Compound & Symmetry & System & Functional & Calculated band gap E_g [eV] \\
\hline
Mg5PdIn2 & I4/mmm & +1% biaxial strain in the (001) plane, other dimensions held & SCAN & 0.00 \\
TaCoPt2Al4 & P4/mmm & - & DFT (LDA) & 0.00 \\
Sc2PdSb3 & P-4m2 & - & HSEsol & 0.00 \\
ScRhGe & P-62m & +1.6% uniaxial strain along [11-20] & DFT-HSE06 & 0.00 \\
ScZrFeGe2 & C2/m & - & DFT-HSE06 & 0.00 \\
triclinic C7H9NO6S & No. 2 & - & HSE06+D3(BJ) & 4.33 \\
cubic CaH2 & No. 225 & (001) plane strained biaxially by +1% & DFT-PBEsol & 0.00 \\
triclinic CoNiAl12 & No. 2 & uniaxial strain ε = +1.2% along [001] & DFT-HSE06 & 0.00 \\
Zr2VSb & P4/mmm & on the lattice of Zr2NbSb & SOGGA & 0.00 \\
Y3Ta2N5O2 & I4/mmm & at 15 GPa & rMS-RPBEl & 0.44 \\
monoclinic Na2AuGaF6 & No. 12 & - & DFT-HSE06 & 4.51 \\
orthorhombic Ta2Nb3Pt & No. 65 & - & optB88-vdW & 0.00 \\